{"compound": "RbNaCdTe2", "space_group": "I-4m2", "method": "r2SCAN + spin-orbit coupling", "split-off energy Δ_so [eV]": 0.74, "SOC-induced valence-band spin splitting [meV]": 7, "coefficient α of the SOC-induced valence-band spin splitting [eV Å]": 0.14, "conduction-band spin splitting Δ_c [meV]": 0.00, "k-linear conduction-band spin-splitting coefficient [eV Å]": 0.24}
{"compound": "ordered SrMgGe0.5Si0.5", "space_group": "P-6m2", "method": "r2SCAN + spin-orbit coupling", "split-off energy Δ_so [eV]": 0.12, "SOC-induced valence-band spin splitting [meV]": 0.00, "conduction-band spin splitting Δ_c [meV]": 0.00, "k-linear conduction-band spin-splitting coefficient [eV Å]": 0.05}
{"compound": "zinc gallium aluminum selenide (ZnGaAlSe4)", "space_group": "I-4", "method": "r2SCAN + spin-orbit coupling", "split-off energy Δ_so [eV]": 0.38, "SOC-induced valence-band spin splitting [meV]": 0.00, "conduction-band spin splitting Δ_c [meV]": 0.00, "k-linear conduction-band spin-splitting coefficient [eV Å]": 0.06}
{"compound": "rock salt barium selenide", "method": "r2SCAN + spin-orbit coupling", "split-off energy Δ_so [eV]": 0.41, "SOC-induced valence-band spin splitting [meV]": 0.00, "coefficient α of the SOC-induced valence-band spin splitting [eV Å]": 0.00, "conduction-band spin splitting Δ_c [meV]": 0.00, "k-linear conduction-band spin-splitting coefficient [eV Å]": 0.00}
{"compound": "rubidium cadmium scandium selenide (RbCdScSe3)", "space_group": "P2_1/m", "method": "r2SCAN + spin-orbit coupling", "split-off energy Δ_so [eV]": 0.33, "SOC-induced valence-band spin splitting [meV]": 0.00, "coefficient α of the SOC-induced valence-band spin splitting [eV Å]": 0.00, "conduction-band spin splitting Δ_c [meV]": 0.00, "k-linear conduction-band spin-splitting coefficient [eV Å]": 0.00}
{"compound": "Ti2Ru3Sb2", "space_group": "R3m", "method": "r2SCAN + spin-orbit coupling", "split-off energy Δ_so [eV]": 0.099, "SOC-induced valence-band spin splitting [meV]": 3, "coefficient α of the SOC-induced valence-band spin splitting [eV Å]": 0.11, "conduction-band spin splitting Δ_c [meV]": 0.00}
{"compound": "Rb2CeTeO6", "space_group": "Fm-3m", "method": "r2SCAN + spin-orbit coupling", "split-off energy Δ_so [eV]": 0.018, "SOC-induced valence-band spin splitting [meV]": 0.00, "coefficient α of the SOC-induced valence-band spin splitting [eV Å]": 0.00, "conduction-band spin splitting Δ_c [meV]": 0.00, "k-linear conduction-band spin-splitting coefficient [eV Å]": 0.00}
{"compound": "Na3Sr3GaAs4", "space_group": "P63mc", "method": "r2SCAN + spin-orbit coupling", "split-off energy Δ_so [eV]": 0.26, "SOC-induced valence-band spin splitting [meV]": 0.00, "coefficient α of the SOC-induced valence-band spin splitting [eV Å]": 0.10, "conduction-band spin splitting Δ_c [meV]": 0.00}
{"compound": "Ca3TeSe2", "space_group": "Immm", "method": "r2SCAN + spin-orbit coupling", "split-off energy Δ_so [eV]": 0.60, "SOC-induced valence-band spin splitting [meV]": 0.00, "coefficient α of the SOC-induced valence-band spin splitting [eV Å]": 0.00, "conduction-band spin splitting Δ_c [meV]": 0.00, "k-linear conduction-band spin-splitting coefficient [eV Å]": 0.00}
{"compound": "BaAcAgS3", "space_group": "Cmcm", "method": "r2SCAN + spin-orbit coupling", "split-off energy Δ_so [eV]": 0.052, "SOC-induced valence-band spin splitting [meV]": 0.00, "coefficient α of the SOC-induced valence-band spin splitting [eV Å]": 0.00, "conduction-band spin splitting Δ_c [meV]": 0.00, "k-linear conduction-band spin-splitting coefficient [eV Å]": 0.00}
{"compound": "NaYTe2", "space_group": "R-3m", "method": "r2SCAN + spin-orbit coupling", "split-off energy Δ_so [eV]": 0.90, "SOC-induced valence-band spin splitting [meV]": 0.00, "coefficient α of the SOC-induced valence-band spin splitting [eV Å]": 0.00, "conduction-band spin splitting Δ_c [meV]": 0.00, "k-linear conduction-band spin-splitting coefficient [eV Å]": 0.00}
{"compound": "sodium gold zirconium selenide (NaAu3ZrSe4)", "space_group": "P-43m", "method": "r2SCAN + spin-orbit coupling", "split-off energy Δ_so [eV]": 0.086, "SOC-induced valence-band spin splitting [meV]": 0.00, "conduction-band spin splitting Δ_c [meV]": 0.00}